First-principles data

Q: What does HSE06 hybrid DFT give for RbKC2 (space group Pnma)?
A: The theoretical widest gap in the density of states around EF is 5.025 eV and the theoretical E_gap (HOMO-LUMO) is 5.025 eV.